alpha-NbO2 (I41/a) by PBEsol => minimum optical phonon frequency ω_min at the Γ point (imaginary modes negative) 66.45 1/cm
tetragonal CsO2 (I4/mmm) by PET-OMat-S (machine-learned potential) => minimum optical phonon frequency ω_min at the Γ point (imaginary modes negative) 107.6 1/cm
intermetallic YRu2Zn3 (P6/mmm, No. 191) by HSE06 => minimum optical phonon frequency ω_min at the Γ point (imaginary modes negative) 90.05 1/cm
intermetallic V5Ru4Pt (P4/mmm, No. 123) by PET-OMat-S (machine-learned potential) => minimum optical phonon frequency ω_min at the Γ point (imaginary modes negative) 55.91 1/cm
La2Co2Si (R-3m) by PBEsol => minimum optical phonon frequency ω_min at the Γ point (imaginary modes negative) 21.09 1/cm
C13H10N4S5 (C2, No. 5) by rVV10 => minimum optical phonon frequency ω_min at the Γ point (imaginary modes negative) -31.07 1/cm
TiRh3B (Pm-3m) by PBEsol => minimum optical phonon frequency ω_min at the Γ point (imaginary modes negative) 79.71 1/cm
ordered Hg0.4Zn0.6S0.2Se0.8 (R3m, No. 160) by MACE-MPA-0 (machine-learned potential) => minimum optical phonon frequency ω_min at the Γ point (imaginary modes negative) 20.78 1/cm
Ag2ZrSe3 (silver zirconium selenide) (Cmc2_1, No. 36) by MACE-MPA-0 (machine-learned potential) => minimum optical phonon frequency ω_min at the Γ point (imaginary modes negative) 27.97 1/cm
intermetallic ScRe5 (C2/m, No. 12) by MACE-MPA-0 (machine-learned potential) => minimum optical phonon frequency ω_min at the Γ point (imaginary modes negative) 44.61 1/cm
InPS3 (Immm, No. 71) by LDA (remark: doubtful: it relaxed to a cell whose proportions differ from the given one's by over 8%) => minimum optical phonon frequency ω_min at the Γ point (imaginary modes negative) 20.88 1/cm
C8H7AsO2 (P2_1, No. 4) by rVV10 => minimum optical phonon frequency ω_min at the Γ point (imaginary modes negative) 22.66 1/cm
Rb2Sn2O3 (rubidium tin oxide) (R-3m, No. 166), +3.6% shear deformation between [1-100] and [0001] by PBEsol (remark: doubtful) => minimum optical phonon frequency ω_min at the Γ point (imaginary modes negative) 32.73 1/cm, orientationally averaged electronic relative permittivity εr,∞ 5.258, polarization-averaged long-wavelength refractive index 2.293
Nb2Co3NiSi4 (P-4m2) by LDA => minimum optical phonon frequency ω_min at the Γ point (imaginary modes negative) 108.2 1/cm
AgCu2PO4 (I-42m, No. 121) by PBEsol => minimum optical phonon frequency ω_min at the Γ point (imaginary modes negative) -85.31 1/cm
intermetallic Ta4Au (Fmmm, No. 69) by MACE-MPA-0 (machine-learned potential) => minimum optical phonon frequency ω_min at the Γ point (imaginary modes negative) 41.40 1/cm
PuB12 (plutonium boride) (Fm-3m, No. 225) by r2SCAN => minimum optical phonon frequency ω_min at the Γ point (imaginary modes negative) 237.0 1/cm
intermetallic NbVPt14 (Imm2, No. 44) by SevenNet-0 (machine-learned potential) => minimum optical phonon frequency ω_min at the Γ point (imaginary modes negative) 32.24 1/cm
Pd2Pt3Ni2 (I4mm) by EAM (force field) => minimum optical phonon frequency ω_min at the Γ point (imaginary modes negative) 51.77 1/cm
ordered In0.8Al0.2P0.8Sb0.2 (Imm2, No. 44) by MACE-MPA-0 (machine-learned potential) => minimum optical phonon frequency ω_min at the Γ point (imaginary modes negative) 43.62 1/cm
KNa2P (potassium sodium phosphide) (R3m, No. 160) by PBEsol => minimum optical phonon frequency ω_min at the Γ point (imaginary modes negative) 77.06 1/cm
CaSnSb2O8 (Cmmm, No. 65) by MACE-MPA-0 (machine-learned potential) => minimum optical phonon frequency ω_min at the Γ point (imaginary modes negative) 99.47 1/cm
Si2H2Cl4 (P2_1/c, No. 14), at p = 1 GPa by rVV10 => minimum optical phonon frequency ω_min at the Γ point (imaginary modes negative) 43.76 1/cm
MgTiGe2O7 (C2) by SevenNet-0 (machine-learned potential) => minimum optical phonon frequency ω_min at the Γ point (imaginary modes negative) -113.8 1/cm
Ca2Ge3O8 (C2/m) by SevenNet-l3i5 (machine-learned potential) => minimum optical phonon frequency ω_min at the Γ point (imaginary modes negative) 125.6 1/cm
Cs2Pb2STe2 (C2/m, No. 12) by MACE-MPA-0+D3(BJ) (machine-learned potential) => minimum optical phonon frequency ω_min at the Γ point (imaginary modes negative) 10.62 1/cm
LiUFe4As4 (lithium uranium iron arsenide) (Cmmm, No. 65) by PET-OMat-S (machine-learned potential) => minimum optical phonon frequency ω_min at the Γ point (imaginary modes negative) 61.11 1/cm
Pu2O2S (P-3m1), +2.4% uniaxial strain along [0001], other dimensions held by MACE-MPA-0 (machine-learned potential) => minimum optical phonon frequency ω_min at the Γ point (imaginary modes negative) 68.78 1/cm
intermetallic Zr2Co2Cu (C2/c, No. 15) by PET-OMat-S (machine-learned potential) => minimum optical phonon frequency ω_min at the Γ point (imaginary modes negative) 86.23 1/cm
TiPo (P6_3/mmc, No. 194) by PET-MAD-S 1.6 (machine-learned potential) => minimum optical phonon frequency ω_min at the Γ point (imaginary modes negative) 69.44 1/cm
Ba2GaNbO6 (barium gallium niobium oxide) (P4/mmm, No. 123) by r2SCAN => minimum optical phonon frequency ω_min at the Γ point (imaginary modes negative) -91.67 1/cm
Ba3HfSnO7 (barium hafnium tin oxide) (I4mm, No. 107) by MACE-MPA-0 (machine-learned potential) => minimum optical phonon frequency ω_min at the Γ point (imaginary modes negative) 63.07 1/cm